Computed values

Compound & System & Theory & Remark & Shortest Si–Co bond length [Å] & Length of the longest silicon–cobalt bond [Å] & Bond length d(Si-Si) [Å] & Length of the Si-C bond to the adsorbed species [Å] \\
\hline
bare CoSi₂(111) slab whose topmost trilayer is Si–Co–Si & surface Si atom (bonded to 2 Co and Si, and to C of the adsorbate; 0.1 Å above the adsorbate-free surface's top heavy atom) beside reacted CF (split into C (on Si) and F (on Si)), at a coverage of 0.91/nm² & r2SCAN+rVV10 & other products may be lower & 2.29 & 2.37 & 2.55 & 1.91 \\